Simulation summary

Formula, Theory, Remark, Result
ring-opening step cyclo[CCHCH(O)CHCHCH]* -> CHCCHCHCHCHO* on the Ru(0001) surface, harmonic transition-state theory on RPBE//rev-vdW-DF2, -, base-10 logarithm of the forward reaction rate constant in s⁻¹ at 200 °C 5.4; base-10 logarithm of the forward reaction rate constant in s⁻¹ at 300 °C 6.9; base-10 logarithm of the forward reaction rate constant in s⁻¹ at 400 °C 7.9; common logarithm of the rate constant of the back reaction in s⁻¹ at 300 °C -0.1
surface reaction CHC(C)CH_ads → CHCC_ads + CH_ads over Mo(111), harmonic transition-state theory on rev-vdW-DF2, "this method missed its lab check on barriers; the barrier may be too low, as DFT didn't follow the whole path", "base-10 logarithm of the forward reaction rate constant in s⁻¹ at 200 °C 5.7; base-10 logarithm of the forward reaction rate constant in s⁻¹ at 300 °C 7.1; base-10 logarithm of the forward reaction rate constant in s⁻¹ at 400 °C 8.0; log10 kb (s⁻¹ per site, unit coverages) at 300 °C 3.7"